Computed values

formula & case & functional & d_min(C–Ni), adsorbate C to surface Ni [angstrom] & d_min(C–Al), adsorbate C to surface Al [angstrom] & longest intra-adsorbate C-C bond length [angstrom] & carbon–hydrogen bond length in the adsorbate [angstrom] \\
\hline
CH3CC adsorbed on Al/Ni-terminated NiAl(110) precovered with 5.3 Al(CH3) per nm² & 0.94 nm² cell & rev-vdW-DF2 & 1.86 & 2.24 & 1.47 & 1.10 \\